Compound & System & Functional & Remark & Z*(Al), mean [e] & Z*(Zr), mean [e] & Z*(O), mean [e] \\
\hline
P42/nmc tetragonal ZrO$_2$, Al on 6.25% of cation sites, compensating O vacancies on 1.56% of O sites & in-plane lattice fixed to the polar phase's (111) plane at +2% biaxial strain, most stable orientation of this phase, one Zr$_{30}$Al$_2$O$_{63}$ special quasirandom structure & r2SCAN+rVV10 & the tetragonal cell is distorted, and is tetragonal only on average & 3.21 & 5.33 & -2.64 \\